Ga2 S1 Se2 (Cc, monoclinic), neutral vacant selenium site (site 1 of 2), relative to the pure elements, supercell of 30 atoms; PBEsol; formation energy 2.52 eV
Au1 Ca3 In3 Si2 (P-62m, hexagonal); optB86b-vdW; density of states within about 0.4 eV of the Fermi level 0.242 states/eV per atom
Br4 F2 Rb2 Ta1 (C2/m, monoclinic), (1 1 0) surface, film thickness 5.9 Å; r2SCAN; density of states within about 0.2 eV of the Fermi level 0.568 states/eV per atom
As1 C2 Ga1 Ti4 (P-6m2, hexagonal), (11-20) surface, film thickness 7.7 Å; PBEsol; surface energy 2.38 J/m²
Pt5In, (010) film, about 8 Å thick ({110} on the underlying cubic axes); PBEsol; work function 5.30 eV
Al3 Ge2 Mg3 Zn1 (P-62m, hexagonal), (10-10) surface, film thickness 5.8 Å; r2SCAN-L; density of states within about 0.2 eV of the Fermi level 0.552 states/eV per atom
In2Ga2AsSb3 (P3m1); MACE-MPA-0 (machine-learned potential); formation energy -0.13 eV per atom
Cd1 F1 Ra1 Sb1 (P4/nmm, tetragonal); HSE12s; calculated widest gap near the Fermi level 0.749 eV; calculated gap between filled and empty levels 0.749 eV
Ni2AuIn (I-4m2); MACE-MPA-0 (machine-learned potential); formation energy -0.04 eV per atom
As1 Cu1 Se2, thin (100)-oriented layer, roughly 8 angstroms thick, using the ordered phase's crystallographic axes, outermost arsenic atoms replaced by phosphorus; r2SCAN; ionization energy 5.25 eV
Al1 Ga2 In2 N5 (Cm, monoclinic), silicon replacing nitrogen (next to 2 Ga and 2 In), 1 out of 25; r2SCAN+D3(BJ); substitution energy 4.92 eV
Co1 Ga4 Ru1 Sc3 (P3, trigonal), neutral vacant scandium site, relative to the pure elements, supercell of 27 atoms; r2SCAN; formation energy 3.31 eV